When a two-dimensional (2D) nanosheet of CdZnF₄ (cadmium zinc fluoride) (+1.2% uniaxial strain along the shortest lattice vector) is calculated with PBEsol, the lattice parameter a is 3.329 Å, the b lattice parameter is 5.730 Å, the average nearest-neighbor distance is 2.081 Å, the distance between the outermost atomic planes is 1.986 Å, the distance from cadmium to the closest atom in its first coordination shell is 2.234 Å and the longest Cd–X distance (X = first-shell neighbor) is 2.240 Å.
When the Ac-Zn-Sn compound Ac₂ZnSn (Fm3̄m) is calculated with LDA, the lowest Γ-point phonon frequency excluding acoustic modes (imaginary reported as negative) is 83.51 cm^-1.